Calculated properties

Crystal  Space group  System  Theory  Remark  Result
YAl₇N₈  Cmmm  -  DFT (PBEsol)  -  hole mass (harmonic mean over directions) 0.556 m_e
SbP₄TaO₁₀  Pc  -1.5% biaxial strain in the (010) plane, other dimensions held  DFT (PBE)  -  hole mass (harmonic mean over directions) 1.627 m_e; energy relative to the unstrained cell 1.970 meV/atom; mean in-plane stress, positive in tension -1.426 GPa
Cs₃AuSe  P6₃/mmc  -  DFT (PBEsol)  -  hole mass (harmonic mean over directions) 2.893 m_e
LaBiAl₂O₆  Fm3̄m  -  DFT (PBE)  doubtful  hole mass (harmonic mean over directions) 1.071 m_e
layered Li₂MnO₃  C2/m  +1.6% uniaxial strain along [010]  DFT-LDA  doubtful  hole mass (harmonic mean over directions) 3.033 m_e
Sr₂HfTiO₆  Amm2  -  DFT (PBEsol)  doubtful  hole mass (harmonic mean over directions) 1.227 m_e
Li₄SrSe₂Br₂  P4/mmm  +1.5% uniaxial strain along [110], other dimensions held  PW91  -  hole mass (harmonic mean over directions) 0.858 m_e
AlBN₂  R3m  +2% biaxial strain in the (0001) plane, other dimensions held  DFT (r2SCAN)  doubtful  hole mass (harmonic mean over directions) 0.620 m_e